Simulation summary

Task: estimate the r2SCAN result for an O atom (bonded to 1 Ga and 2 Zn; 2.97 Å from the defect) at interstitial H (charge +1; as a hydroxyl; nearest metals Ga at 2.4 Å, Ga at 2.4 Å, Zn at 2.5 Å, Zn at 2.6 Å and Zn at 2.9 Å) in a-Ga-Zn-O (cation ratio Ga:Zn = 1:1) (remark: such values missed their lab check; a learned potential made the glass).
Answer: ¹⁷O QCC (C_Q) 3.27 MHz and quadrupolar asymmetry parameter η_Q 0.62

Task: estimate the LAK on r2SCAN geometries result for an O atom (bonded to 2 In and 2 Zn; to 1 In and 2 Zn without the defect; 2.92 Å from the defect) at two interstitial H from a split H2 (charge 0; as one H on metal and a hydroxyl; the metals nearest to either H are Zn at 1.6 Å, Zn at 2.4 Å, In at 2.5 Å, Zn at 2.6 Å and In at 2.7 Å) in amorphous In-Zn oxide (In:Zn = 2:1) (remark: such values missed their lab check; a learned potential made the glass).
Answer: ¹⁷O QCC (C_Q) 0.81 MHz

Task: estimate the r2SCAN with semicore states result for an O atom (bonded to 2 Ga and 1 Zn at 1.86 to 1.97 Å) in amorphous In-Ga-Zn-O (In:Ga:Zn = 1:4:1) (defect-free, melt-quenched sample 3) (remark: such values missed their lab check; a learned potential made the glass; the sign means little, as η is near 1).
Answer: ¹⁷O QCC (C_Q) -4.95 MHz

Q: What does LAK on r2SCAN geometries give for an O atom (bonded to 3 Ga; 2.90 Å from the defect) at interstitial H (charge -1; as a hydroxyl; nearest metals Ga at 2.4 Å, Ga at 2.5 Å, Ga at 2.6 Å, Ga at 2.6 Å and Ga at 2.9 Å) in a-Ga-Zn-O (cation ratio Ga:Zn = 5:1) (remark: such values missed their lab check; a learned potential made the glass; metals trap two of the electrons; includes a lasting rearrangement of the glass)?
A: The ¹⁷O QCC (C_Q) is 5.19 MHz.

Q: What does HSE06 on r2SCAN geometries give for an O atom (bonded to 4 In; to 3 In without the defect; 3.80 Å from the defect) at an O vacancy with one H 2.6 Å away (charge -1; as H on metal; the missing O was bonded to 3 In and 1 Ga; the metals nearest to the vacant site are In at 1.7 Å, Ga at 2.2 Å, In at 2.2 Å, Ga at 2.5 Å and Ga at 3.5 Å) in amorphous In-Ga oxide (In:Ga = 2:1) (remark: such values missed their lab check; a learned potential made the glass; metals trap two of the electrons, and in HSE06 such forms are almost never as stable as charge +1)?
A: The ¹⁷O QCC (C_Q) is 3.29 MHz.

Task: estimate the HSE06 on r2SCAN geometries result for an O atom (bonded to 3 Ga; 3.44 Å from the defect) at an O vacancy (charge +2; the missing O was bonded to 2 In and 2 Ga; nearest metals Ga at 1.7 Å, Ga at 2.2 Å, In at 2.5 Å, In at 2.9 Å and Ga at 3.1 Å) in amorphous In-Ga oxide (In:Ga = 1:5) (remark: such values missed their lab check; a learned potential made the glass; includes a lasting rearrangement of the glass).
Answer: ¹⁷O QCC (C_Q) 6.16 MHz

Q: What does HSE06 on r2SCAN geometries give for an O atom (bonded to 3 Ga; 2.56 Å from the defect) at an O vacancy (charge +2; the missing O was bonded to 3 Ga; nearest metals Ga at 2.4 Å, Ga at 2.7 Å, Ga at 2.8 Å, Ga at 3.0 Å and Ga at 3.0 Å) in Ga2O3 (amorphous) (remark: such values missed their lab check; a learned potential made the glass)?
A: The ¹⁷O QCC (C_Q) is 3.58 MHz.

Q: What does HSE06 on r2SCAN geometries give for an O atom (bonded to 1 Ga and 3 Zn; to 1 Ga and 2 Zn without the defect; 2.84 Å from the defect) at interstitial H (charge -1; as a hydroxyl; nearest metals Zn at 2.3 Å, Zn at 2.4 Å, Zn at 2.6 Å, Ga at 2.6 Å and Zn at 2.6 Å) in a-Ga-Zn-O (cation ratio Ga:Zn = 1:5) (remark: such values missed their lab check; a learned potential made the glass; metals trap two of the electrons, and in HSE06 such forms are almost never as stable as charge +1; includes a lasting rearrangement of the glass)?
A: The ¹⁷O QCC (C_Q) is 3.13 MHz.

Task: estimate the LAK on r2SCAN geometries result for an O atom (bonded to 2 In and 2 Zn; 3.83 Å from the defect) at interstitial H (charge +1; as a hydroxyl; nearest metals Zn at 2.3 Å, Zn at 2.4 Å, In at 2.6 Å, In at 2.8 Å and In at 2.9 Å) in a-In-Zn-O (cation ratio In:Zn = 1:3) (remark: such values missed their lab check; a learned potential made the glass).
Answer: ¹⁷O QCC (C_Q) -1.43 MHz

Task: estimate the LAK on r2SCAN geometries result for an O atom (bonded to 2 In and 1 Ga at 1.83 to 2.14 Å) in amorphous In-Ga oxide (In:Ga = 1:1) (defect-free, quenched sample 6) (remark: such values missed their lab check; a learned potential made the glass).
Answer: ¹⁷O QCC (C_Q) 3.81 MHz

Task: estimate the LAK on r2SCAN geometries result for an O atom (bonded to 3 Ga; 2.74 Å from the defect) at an O vacancy holding one H (charge -1; as H on metal; the missing O was bonded to 1 In and 2 Ga; nearest metals Ga at 1.8 Å, In at 2.1 Å, Ga at 2.4 Å, In at 3.0 Å and Ga at 3.6 Å) in a-In-Ga-O (cation ratio In:Ga = 1:2) (remark: such values missed their lab check; a learned potential made the glass; it may ionize in a larger cell; metals trap two of the electrons, and in HSE06 such forms are almost never as stable as charge +1).
Answer: ¹⁷O QCC (C_Q) 4.35 MHz

Q: What does r2SCAN give for an O atom (bonded to 3 In and 1 Zn; 2.95 Å from the defect) at interstitial H (charge -1; as a hydroxyl; nearest metals Zn at 2.3 Å, Zn at 2.5 Å, In at 2.6 Å, In at 2.6 Å and In at 2.8 Å) in a-In-Zn-O (cation ratio In:Zn = 1:2) (remark: such values missed their lab check; a learned potential made the glass; it may ionize in a larger cell; metals trap two of the electrons, and in HSE06 such forms are almost never as stable as charge +1; includes a lasting rearrangement of the glass)?
A: The ¹⁷O QCC (C_Q) is 1.56 MHz and the quadrupolar asymmetry parameter η_Q is 0.70.